interstitial H near the β-Ga₂O₃(010)/a-SiO₂ interface, within amorphous SiO₂, 0.6 Å off interface 2, attached to 1 O in charge state q = +1, to 1 Ga in charge state q = -1 | TASK (remark: one site in one model; one charge is only metastable; the same calculation in HSE06 missed its lab check) | (+1/0) charge-state transition level above the valence-band edge of β-Ga₂O₃: 5.37 eV
near-interface O vacancy in a-Al₂O₃/β-Ga₂O₃(-201), a-Al₂O₃ side, 5.0 Å from interface 1, site with 3 Al nearest neighbors | r2SCAN (remark: one site in one model; one charge is only metastable; a lower structure may be missing; the same calculation in HSE06 missed its lab check) | (+2/+1) charge-state transition level above the valence-band edge of β-Ga₂O₃: 4.10 eV | (+2/0) charge-state transition level above the valence-band edge of β-Ga₂O₃: 3.70 eV